| Crystal | Space group | Case | Functional | Energy of formation [eV/atom] | expt. |
|---|---|---|---|---|---|
| ScMgNi5 | R3m | - | r²SCAN | -0.32 | - |
| CrRhAs | P-62m | - | r²SCAN | -0.43 | - |
| FeTe2 | Pa-3 | - | r²SCAN | -0.04 | FeTe2 (Pnnm): formation enthalpy -17.2 kcal/mol (298 K) |
| GaB | P-1 | - | r²SCAN | 0.07 | - |
| Ti2W5Fe6 | R-3m | - | r²SCAN | 0.03 | - |
| RhZrSbSe5 | Pm | spin polarization neglected | r2SCAN+rVV10 | -0.79 | - |
| ScNb3Fe3CoAl16 | P4mm | - | r²SCAN | -0.37 | - |
| V2Fe4ZnSi | P4/mmm | - | r²SCAN | -0.16 | - |
| SiS3 | C2 | - | r2SCAN+rVV10 | -0.54 | - |
| PrEuTiO4 | Pccn | - | r2SCAN+U | -3.37 | - |
| RbMgP | P4/nmm | - | r²SCAN | -0.78 | - |
| MgWN2 | R3m | - | r²SCAN | -1.06 | - |
| Ga2Ge | C2 | - | r²SCAN | 0.07 | - |
| Sm2SiO5 | C2/c | - | r²SCAN | -3.59 | - |
| MgMnFeS3 | P4/nmm | - | r2SCAN+rVV10 | -1.05 | - |
| ZrZnBi2 | C2/m | - | r2SCAN+rVV10 | -0.26 | - |